Calculated properties

* Ba3CdP2O (space group P4/mmm): r2SCAN theoretical band gap 0.84 eV